[r²SCAN] amorphous InGaZnO4, In atom (bonded to 4 O and 1 H; to 4 O without the defect; 2.15 Å from the defect) at interstitial H (charge -1; as H on metal; nearest metals Zn at 1.6 Å, In at 2.1 Å, Zn at 2.8 Å, In at 3.0 Å and Ga at 3.3 Å) (remark: not checked against measurements; a learned potential made the glass; usually not the lowest form at this charge; without the cell's charged background, about 0.2 eV higher per unit of positive charge; with the core hole its sign may differ): In 1s binding energy shift in the initial-state approximation, relative to the In mean in the pristine film = -0.17 eV, ΔEB(In 1s, initial state) with respect to the same site in the defect-free cell = -0.02 eV
[DD-RSH-CAM] Al1 N1, Gd incorporated on the Al sublattice (remark: 4f levels left out): charge-state transition level (+/0) referenced to the VBM = 0.87 eV, charge-state transition level (+/0) under the CBM = 5.52 eV